| Crystal | Symmetry | System | Method | Remark | Result |
|---|---|---|---|---|---|
| Si$_{0.75}$Ge$_{0.25}$(001) 2×1, H-covered, strained to Si, −1.0% | - | reaction PH3(g) + H* → PH2* + H2(g) (exchange with a surface group; the two bonds swap partners) at a surface Si atom, 2.36 nm² supercell | transition-state theory on r2SCAN+rVV10 | not checked against measurements; one random arrangement of the alloy | log10 of the rate of crossing the barrier in s⁻¹ (from the gas at 1 Torr, per free site, 400 °C) -11.2; log10 of the rate of crossing the barrier in s⁻¹ (from the gas at 1 Torr, per free site, 600 °C) -7.9; log10 of the rate of crossing the barrier in s⁻¹ (from the gas at 1 Torr, per free site, 800 °C) -5.8; log10 of the rate of crossing the barrier in s⁻¹ (from the gas at 1 Torr, per free site, 1000 °C) -4.3 |
| the aqueous equilibrium [YF4(H2O)3]⁻ ⇌ [YF4(OH)(H2O)2]²⁻ + H⁺ | - | - | LC-ωPBE-D3(BJ)/SMD//B3LYP-D4 with no outer waters and a literature proton hydration energy | the same calculation in ωB97M-V/SMD missed its lab check; the method's mean absolute error on like measurements is 4.1 log units | pKa at 25 °C 17.2 |
| zincblende GeSi | F$\bar{4}$3m | gallium at the silicon position (Ga$_\text{Si}$), ordered structure, -1 charge state | r2SCAN | - | on-site force constant of Ga (in any direction) 10.9 eV/Å² |
| oxygen vacancy complexed with hydrogen in the vicinity of the interface of amorphous Al$_{2}$O$_{3}$ with bixbyite-type In$_{2}$O$_{3}$(001) | - | in bixbyite In$_{2}$O$_{3}$, 7.3 Å from interface 1 | TASK | one site in one model; shallow levels aren't counted; the passivant doesn't stay bonded at the defect; its depth differs with its charge | stable charge with the Fermi level at the VBM of bixbyite In2O3 3 e; stable charge with the Fermi level at the CBM of bixbyite In2O3 1 e |
| a-Ga-Zn-O (Ga:Zn = 2:1) containing an H_i defect | - | structure 2, 168 atoms per cell, E$_{F}$ = E$_{C}$, μ = ½E(H$_{2}$) | HSE06 (relaxed in HSE06) | a learned potential made the glass; not checked against measurements; includes a lasting rearrangement of the glass | formation energy at the most stable site (charge -1, as a hydroxyl beside two trapped electrons) -0.64 eV |
| hydroxylated monoclinic ZrO2(-111), with 4.5 bridging OH per nm² | - | reaction O-H* + HfCl4 → O-HfCl3* + HCl at a full inhibitor layer of ethanol (bound by EtOH + OH* → C2H5O* + H2O; 4.5 per nm²), less one molecule per cell,, 1.33 nm² cell, gas at 10 Pa | transition-state theory on r2SCAN+rVV10 | not checked against measurements; from a constrained structure, not a true saddle; the true top may be higher; with estimated vibrations | log10 of the net rate per site in s⁻¹, ignoring competing reactions (150 °C) 3.0; log10 of the net rate per site in s⁻¹, ignoring competing reactions (250 °C) 4.1; log10 of the net rate per site in s⁻¹, ignoring competing reactions (350 °C) 4.1 |
| gaseous BH3(NHMe2)⁺ | - | doublet, cation of: (dimethylamine)trihydridoboron | ωB97X-D3(BJ) | - | Hirshfeld charge on the B atom 0.15 e; least positive Hirshfeld charge on one lone H on the central B -0.02 e; most positive Hirshfeld charge on one lone H on the central B 0.10 e; Hirshfeld charge on the dimethylamine ligand 0.67 e; Hirshfeld spin population on the B atom 0.44; lowest Hirshfeld spin population on one lone H on the central B 0.02 |
| reaction 3 Mo(PF3)6(g) + 2 SiHCl3(g) → Mo3Si(s) + SiCl4(g) + 18 PF3(g) + 2 HCl(g) | - | - | RPBE//rev-vdW-DF2 | this method missed its lab check, putting depositions too far uphill | electronic reaction energy 5.83 eV; reaction free energy with each gas at 1 bar (200 °C) -7.89 eV; reaction free energy with each gas at 1 bar (300 °C) -10.47 eV; reaction free energy with each gas at 1 bar (400 °C) -13.00 eV |